Al3Ga2InAs6 (space group P3m1, No. 156), +4.5% equibiaxial strain in (0001); r2SCAN; atomic volume 25 A^3/atom
Al3GaN4 (space group P-43m, No. 215), -0.75% equibiaxial strain in (111); HSE06+BSE; refractive index at λ = 589 nm from the Bethe–Salpeter equation 2.262